First-principles data

| Compound | Space group | Case | Functional | Remark | Result |
|---|---|---|---|---|---|
| tetragonal InCo2Nb2 | #127 | +1.5% uniaxial strain along [100] | SevenNet-0 (machine-learned potential) | - | energy relative to the unstrained cell 1.129 meV/atom; uniaxial stress, positive in tension 1.399 GPa |
| tetragonal MgZnSiAl2 | #107 | +2% uniaxial strain along [110] | hybrid DFT (HSE06) | - | density of states within about 0.2 eV of the Fermi level 0.274 states/eV per atom |
| orthorhombic PtNbTiSi3 | #38 | - | DFT (r2SCAN) | - | formation energy -0.52 eV/atom |
| hexagonal Bi2ZnHf6 | #189 | - | SOGGA11 | - | volume 22.9 Å³/atom |
| cubic perovskite VCaO3 | - | - | SCAN+rVV10 | - | density of states within about 0.2 eV of the Fermi level 0.307 states/eV per atom; spin polarisation near the Fermi level 67.07 %; largest spin moment on one atom 0.950 μB |
| tetragonal RuCaO4 | #88 | - | DFT-PBEsol | not the ground state | formation energy -1.66 eV/atom |
| Ti3Pt12Cu | P4/mmm | on the lattice of Mn3Pt12Cu | DFT (r2SCAN) | - | mean distance to the nearest neighbour 2.722 Å; mean distance from the Ti site to its 12 nearest neighbours 2.756 Å |
| CoMn | P3m1 | - | CHGNet 0.3.0 (machine-learned potential) | - | volume 10.6 Å³/atom |